Computed values

r2SCAN run on TaNb6Al (space group R-3m) finished: calculated density = 8.95 g/cc, cohesion energy = 6.33 eV/atom, N(EF) = 1.069 per eV per atom
PBEsol run on Y2BC2 (space group I4/mmm), (211) surface finished: γ_surf = 1.54 J m-2
r2SCAN run on Ni2CrWO8 (space group Pmmn) finished: enthalpy of formation = -1.79 eV/atom
r2SCAN run on Si7C(100) slab (space group P-43m) finished: γ_surf = 1.34 J m-2